Calculated properties

## WTa$_{2}$Ge$_{2}$Si$_{4}$ (C2)
r²SCAN results
remark: doubtful: it includes the strain energy of another functional's geometry
enthalpy of formation: -0.2 eV per atom

## Ta$_{3}$Ti$_{3}$C$_{4}$ (P3m1)
GGA-PBE results
remark: doubtful: it includes the strain energy of another functional's geometry
enthalpy of formation: -0.6 eV per atom

## Ni$_{6}$SiTe$_{2}$ (I4mm)
PET-OMat-S (machine-learned potential) results
enthalpy of formation: -0.3 eV per atom

## TiW$_{2}$NbC$_{4}$ (Pmm2)
GGA-PBE results
enthalpy of formation: -0.2 eV per atom

## Ta$_{2}$Sn (P6$_{3}$/mmc)
MACE-MPA-0 (machine-learned potential) results
enthalpy of formation: 0.1 eV per atom

## indium(III) nitride (P$\bar{6}$m2), relaxed from the WC structure type
r2SCAN+D3(BJ) results
remark: doubtful: it includes the strain energy of another functional's geometry
enthalpy of formation: 0.4 eV per atom
measured: InN (wurtzite, P63mc): formation enthalpy = -4.6 kcal/mol (298 K)

## FePtNi$_{2}$ (Pmm2)
GGA-PBE results
enthalpy of formation: -0.1 eV per atom

## AgSn$_{4}$ (P$\bar{6}$m2)
LDA results
enthalpy of formation: 0.1 eV per atom